{"formula": "zinc-blende AlP", "sg": "F-43m", "case": "interstitial Mg", "xc": "DD-RSH-CAM", "remark": "this charge state isn't settled", "dNN(Mg–P) at q = +2 [Å]": 2.42, "dNN(Mg–Al) at q = 0 [Å]": 2.59}